A (10-10)-oriented surface of CrLu3Pr3SbTe in P-62m was studied in DFT-r2SCAN, where its specific surface energy equals 0.86 J/m^2.
Within DFT-r2SCAN, a (611)-oriented surface of Ti4As3 in I-43d is found to have a specific surface energy of 1.35 J/m^2.
A (21-1)-oriented surface of TcRuCa2O6 in P21/c was studied in DFT-r2SCAN, where its specific surface energy equals 1.46 J/m^2.
A (001)-oriented surface of InNaS2 in P-4m2 was studied in DFT-r2SCAN, where its specific surface energy equals 0.39 J/m^2.